According to HSE, N on O's site next to a vacancy of O in cubic Y2O3 (space group Ia-3) (charge 0, spin 1/2, about C1 symmetry, nucleus: Y with 4 O at 2.20 to 2.34 Å and 1 N at 2.25 Å, 4.25 Å from the atom with the most spin) (remark: hardly checked against measurements for such a metal; the orbital term is left out, and may be large; the isotropic part lacks core polarization) has an isotropic ⁸⁹Y hyperfine coupling a of -35.9 MHz and an axial ⁸⁹Y hyperfine coupling b (A∥ = a + 2b) of -3.36 MHz.